Calculated properties

| Crystal | System | Theory | r(C-Ga), bond formed, in the product geometry [Å] | r(H-N), bond formed, in the product geometry [Å] |
|---|---|---|---|---|
| clean GaN(0001̄)-(2×2) surface with Ga adatoms | reaction CH4(g) → CH3* + H* (dissociative adsorption; CH3 goes to the Ga adatom and H to the N rest atom) at an adatom and the nearest rest atom (bare Ga and bare N), 1.05 nm² supercell | r2SCAN+rVV10 | 1.94 | 1.02 |